Computed values

## Pb5STe3Se in Imm2
GFN1-xTB (tight binding) results
remark: doubtful: the cell and its end members may not have kept one structure
formation energy referenced to the Immm phases of Pb5SSe4 and Pb5STe4: 11.67 meV/atom